Simulation summary

- W2V2S7Se in P1, Cr incorporated on the vanadium sublattice (site 1 of 2), 1-in-4 replacement: PBEsol+DMFT largest lasting moment of a d shell in the paramagnet 1.194 μB, largest instantaneous moment of a d shell 2.241 μB
- La$_2$Ir$_2$ZnPd in C2/m, #12: PBEsol+DMFT largest lasting moment of a d shell in the paramagnet 0.003 μB, largest instantaneous moment of a d shell 0.742 μB, mass enhancement of the quasiparticles 1.003